HSE06 on r2SCAN geometries gives an O atom (bonded to 3 In and 1 Ga; 2.67 Å from the defect) at an O vacancy (charge 0; the missing O was bonded to 3 In and 1 Ga; nearest metals In at 1.8 Å, In at 2.0 Å, In at 2.2 Å, Ga at 2.4 Å and Ga at 3.3 Å) in amorphous InGaZnO4 (remark: such values missed their lab check; a learned potential made the glass) a C_Q(¹⁷O) of -2.26 MHz.